Calculated properties

| Formula | System | Theory | Remark | Reaction enthalpy at 298 K [eV] |
|---|---|---|---|---|
| reaction CoCp(CO)2(g) + 9/2 chd(g) → Co(s) + 9/2 C6H6(g) + 5/2 C2H4(g) + 2 CO(g) + 2 H2(g) | chd: 1,3-cyclohexadiene | ωB97M-V with measured sublimation enthalpies | this method missed its lab check | -1.26 |